DFT results

Within r²SCAN on HSE06 geometries, the Ga_Si defect in beta-trisilicon tetranitride (charge 0, spin 1/2, about Cs symmetry, nucleus: Si with 4 N at 1.73 to 1.74 Å, 3.35 Å from the atom with the most spin, mean of 4 alike) (remark: the isotropic part lacks core polarization) is found to have an isotropic HFCC of ²⁹Si of 5.13 MHz and a ²⁹Si anisotropic HFCC A_aniso (A∥ = A_iso + 2A_aniso) of -0.48 MHz.

P on Ge's site next to a vacancy of Si in zinc-blende SiGe [F-43m] (an ordered alloy, charge 0, spin 1/2, about Cs symmetry, nucleus: Si with 4 Ge at 2.39 to 2.43 Å, 5.91 Å from the atom with the most spin, mean of 2 alike) was studied in PBEsol on HSE06 geometries (remark: the isotropic part lacks core polarization), where its isotropic HFCC of ²⁹Si equals -16.0 MHz and its ²⁹Si anisotropic HFCC A_aniso (A∥ = A_iso + 2A_aniso) equals -4.08 MHz.

Within DD-PBE0 on HSE06 geometries, Ni on Si's site in diamond cubic Si [Fd-3m] (charge -1, spin 1/2, about Cs symmetry, nucleus: Si with 1 Ni at 2.23 Å and 3 Si at 2.31 to 2.40 Å, 2.23 Å from the atom with the most spin) (remark: not the lowest state that a search found; the ground state is unsure; the isotropic part lacks core polarization) is found to have an isotropic HFCC of ²⁹Si of 17.0 MHz and a ²⁹Si anisotropic HFCC A_aniso (A∥ = A_iso + 2A_aniso) of 1.27 MHz.

The B_C-B_C associate in 4H-carborundum (4H polytype, charge -1, spin 1/2, on the quasi-cubic site of C and the quasi-cubic site of C, about Cs symmetry, nucleus: Si with 2 C at 1.87 to 1.88 Å and 2 B at 1.96 Å, 1.96 Å from the atom with the most spin) was studied in r²SCAN on HSE06 geometries (remark: the isotropic part lacks core polarization), where its isotropic HFCC of ²⁹Si equals 13.3 MHz and its ²⁹Si anisotropic HFCC A_aniso (A∥ = A_iso + 2A_aniso) equals -23.0 MHz.

Within DD-PBE0 on HSE06 geometries, the Cu_Si defect in sinoite (disilicon dinitride oxide) (charge 0, spin 3/2, about C1 symmetry, nucleus: Si with 1 O at 1.61 Å and 3 N at 1.70 to 1.75 Å, 3.11 Å from the atom with the most spin) (remark: the isotropic part lacks core polarization) is found to have an isotropic HFCC of ²⁹Si of 10.8 MHz and a ²⁹Si anisotropic HFCC A_aniso (A∥ = A_iso + 2A_aniso) of -0.31 MHz.

Within r²SCAN on HSE06 geometries, the Zr_Si-V_Si associate in alpha-quartz silicon(IV) oxide (charge -1, spin 1/2, about C1 symmetry, nucleus: Si with 4 O at 1.61 Å, 3.26 Å from the atom with the most spin) (remark: the isotropic part lacks core polarization) is found to have an isotropic HFCC of ²⁹Si of 0.49 MHz and a ²⁹Si anisotropic HFCC A_aniso (A∥ = A_iso + 2A_aniso) of -0.33 MHz.